HSE06+D3 run on L12 Rh₃Ti finished: lattice parameter a = 3.752 angstrom [experiment: a = 3.845 Å (AuCu3 type)]